Computed values

crystal	symmetry	system	functional	remark	m<sub>e</sub>* [m0]
BiSbTe<sub>2</sub>O<sub>7</sub>	C2	-	MVS	-	0.77
WSSe	Pmma	-	rVV10	doubtful	0.55
Zn4CdS4Se	I-4	-	r²SCAN	-	0.17
LiZnPO4	I-4	-	r²SCAN	-	0.54
Li<sub>2</sub>TlAsI<sub>6</sub>	R-3	-	PBEsol	-	0.47
ordered ScTa<sub>0.5</sub>Nb<sub>0.5</sub>O<sub>4</sub>	Cm	-	PBEsol	-	1.02
ordered Al<sub>0.25</sub>Ga<sub>0.75</sub>SI	Cm	-	rVV10	-	0.28
CaTl<sub>2</sub>I<sub>4</sub>	C2/m	-	TM	-	0.48
ordered Sn<sub>0.5</sub>Ge<sub>0.5</sub>Se<sub>0.5</sub>Te<sub>0.5</sub>	Pm	-	rev-vdW-DF2	doubtful: the gap is so narrow that the bands may be inverted	0.20
Cu2AlGaTe4	C2	-	PBEsol	doubtful: the result may have an error that comes from the set-up or the analysis	0.11
ordered ZnS<sub>0.2</sub>Se<sub>0.4</sub>Te<sub>0.4</sub>	I-4m2	-	r2SCAN+D4	-	0.13
boron monoselenide	P-3m1	2D form, 2-layer-thick film	r2SCAN+D4	-	0.34
LiAlS2	I-42d	-	HSE06	-	0.42
SnPb<sub>3</sub>HgSe<sub>5</sub>	Cm	-	r²SCAN	doubtful	0.17
HgIn2PbICl3	Cm	-	r²SCAN	-	0.41
K<sub>2</sub>CdGeS<sub>4</sub>	I-42m	-	PBEsol	-	0.55
CaHfIrGa	F-43m	-	r2SCAN+SOC	doubtful	0.64
ordered Sc<sub>0.4</sub>In<sub>0.2</sub>Ga<sub>0.4</sub>N	C2/m	-	PBEsol	doubtful	0.53
Ag3VSe4	P-43m	-	r²SCAN	doubtful	3.76
InGaS<sub>3</sub>	Cmc2<sub>1</sub>	2D form, 1-layer slab	r2SCAN+D3(BJ)	-	0.41
ZrSSe	P2/m	sheet, 4 layers	rVV10	-	0.40
Rb3Li3ZnCd2S6	F222	-	SOGGA11	-	0.34
PbF3	I4/mmm	-	PBEsol	-	0.42
Cs4Mg2SnSi	Amm2	-	BEEF-vdW	-	0.16